Formula	Space group	Method	Result
InTi2I6	C2	r²SCAN+U+rVV10	magnetic moment per atom 0.33 μB/atom
tetragonal Ir9NiV2	P4/mmm	r2SCAN meta-GGA	V 3d PDOS at EF (states/eV/V atom) 0.80; Ni 3d PDOS at EF (states/eV/Ni atom) 1.30; Ir 5d PDOS at EF (states/eV/Ir atom) 0.72